DFT results

crystal  symmetry  case  functional  energy of a vacancy of Cu with the RPA's correction [eV]
CuZn2GaTe4  I-42m  neutral Cu vacancy  r2SCAN+rVV10 with the RPA's correction  0.72
Cu2GaAlSe4  I-4  V_Cu×  r2SCAN with the RPA's correction  0.66
Cu3VTe3Se  R3m  neutral Cu vacancy  r2SCAN with the RPA's correction  1.06